crystal	space group	system	theory	work function [eV]
WP	I41md	(110) surface	r2SCAN	4.68
ZrTe2S	P2_1/m	(10-2) facet	r²SCAN+D4	4.47